Calculations on the reaction MgCl2(N2H4)2* + 2 H* (on O) → Mg vacancy holding 2 H + MgCl2(N2H4)2(g) at a top Mg atom (originally bonded to 5 O) on unpassivated MgO(100) surface (1.41 nm² cell) with r²SCAN+rVV10 (remark: not checked against measurements; a state may be metastable) yield a desorption energy of the etch product of 3.03 eV.

With ωB97M-V//r²SCAN+rVV10, we obtain for the reaction Al(THF)* + 3 F* → Al vacancy + AlF3(THF)(g) at a top Al atom (originally bonded to 3 F and 3 O) on fluorinated α-Al2O3(0001), with 10.2 F per nm² (in a rebuilt form of the surface, 1.37 nm² cell) (remark: not checked against measurements; the surface has many rebuilt forms, and lower ones may exist) a desorption energy of the etch product of 5.24 eV.